{"compound": "Er2MgCo2", "space_group": "Cmmm, No. 65", "method": "DFT (r2SCAN)", "volume [Å³/atom]": 20.9}
{"compound": "BaSrScAlPo5", "space_group": "Cmc21", "method": "r2SCAN+rVV10", "volume [Å³/atom]": 35.5}